When c-Si (Fd-3m) at a substitutional N doping level of 2.3×10²⁰ cm⁻³ (atomic fraction 0.463%) (periodic array of neutral dopants, at the undoped r2SCAN lattice, site symmetry 3m, no spin-orbit coupling) is calculated with r2SCAN (remark: not checked against measurements; another form is close in energy, and other methods may prefer it), the N contribution to the conduction band minimum is 1.3 % and the minority-minus-majority spin splitting of the conduction band minimum (CBM) is -0.045 eV.